First-principles data

U2Co2In [P4/mbm], La substituting for U, 1 in 12
functional: DFT (PBEsol)
density of states within about 0.4 eV of the Fermi energy: 1.706 states/eV per atom

BiPt$_9$Sc$_2$ [P4/mmm], palladium-on-platinum substitution (site 3 of 4), 1 of 18 replaced
functional: DFT (r2SCAN)
density of states within about 0.4 eV of the Fermi energy: 0.489 states/eV per atom

bismuth oxytelluride [I4/mmm]
functional: HISS
density of states within about 0.4 eV of the Fermi energy: 0.013 states/eV per atom

Th7Te12 [P-6], neutral C interstitial, 38-atom cell
functional: r2SCAN-L
density of states within about 0.4 eV of the Fermi energy: 0.265 states/eV per atom

ZnPtCu$_3$ [C2/c]
functional: r2SCAN+SOC
density of states within about 0.4 eV of the Fermi energy: 0.320 states/eV per atom

InPt$_4$Ba [F-43m], neutral vacant barium site, 24-site supercell
functional: rMS-RPBEl
density of states within about 0.4 eV of the Fermi energy: 0.634 states/eV per atom

Al$_4$Zn$_3$La$_2$Mg [P-4m2]
functional: N12
density of states within about 0.4 eV of the Fermi energy: 0.374 states/eV per atom

Zn$_2$Au$_2$Ca$_3$Sb$_4$ [P-3m1], barium-on-calcium substitution (12-fold site), 1 of 9 replaced
functional: DFT (r2SCAN)
density of states within about 0.4 eV of the Fermi energy: 0.130 states/eV per atom